DFT results

Hf2TiSnTe8 (hafnium titanium tin telluride) (space group P2/m, monoclinic) by vdW-DF-cx (remark: doubtful: it includes the strain energy of another functional's geometry) → formation energy -0.61 eV per atom
MgCN2 (space group P63/mmc, hexagonal), Au at the Mg position (Au_Mg), 1 in 18 by HSE06 (remark: doubtful: it includes the strain energy of another functional's geometry) → substitution energy 6.28 eV
Co2Pd5AuNi6 (space group C2) by HSE06 → largest spin moment on one atom 2.333 μB
V-Cr-Rh compound V3CrRh20 (space group Fmm2, orthorhombic) by SevenNet-0 (machine-learned potential) → bulk modulus 244 GPa
Ta2V3Ni (space group R-3m), Mo substituting for Ta, 1 in 8 by PET-OMat-S (machine-learned potential) → substitution energy 0.43 eV
Ba2CaAu (space group P4/mmm) by r2SCAN → density of states within about 0.4 eV of the Fermi level 0.982 states/eV per atom
Sn3Sb2Se6 (space group P-31m), (10-10) surface, 12.1 Å film by LDA (remark: doubtful: the cell's symmetry or starting geometry may have kept it from a lower structure) → density of states within about 0.2 eV of the Fermi level 0.219 states/eV per atom
Ag3BrI2 (space group Imm2, orthorhombic) by PBEsol → bulk modulus 35 GPa
Ni3Fe (space group P4/nmm), (100) surface, 3.7 Å film by SOGGA → magnetic moment 1.29 μB per atom
Ag2CuAl4 (space group R3m), Pb substituting for Al (next to 3 Ag, 6 Al and 3 Cu), 1 in 16 by r2SCAN → density of states within about 0.4 eV of the Fermi level 0.313 states/eV per atom
Zr2Al2Si2C5 (space group R-3m, rhombohedral) by PBEsol → density of states within about 0.4 eV of the Fermi level 0.141 states/eV per atom, shear modulus (Hill average) 132.0 GPa, Young's modulus (Hill average) 324.4 GPa, elastic constant C11 391.6 GPa, elastic constant C12 152.6 GPa, elastic constant C13 107.8 GPa
B1 CaO, Mn at the Ca position (Mn_Ca), 1 in 16 by r2SCAN → net spin moment of the cell 5 μB, largest spin moment on one atom 4.477 μB
Hf2Mn3Ge (hafnium manganese germanide) (space group P63/mmc, hexagonal), (10-10) surface, 12.8 Å film by HSE06 (remark: doubtful: the result may owe much to the strain of another method's geometry) → work function 4.08 eV
Ga5P2As2Sb (space group C2, monoclinic), (100) surface, 8.9 Å film by HISS → calculated smallest direct gap 1.589 eV
SrCa2Zn2 (space group Cmmm), (100) surface, 4.4 Å film by r2SCAN+SOC → density of states within about 0.2 eV of the Fermi level 0.847 states/eV per atom
V-Ru compound V8Ru (space group I4/mmm, tetragonal), (110) surface, 6.3 Å film by r2SCAN+SOC → surface energy 3.02 J/m²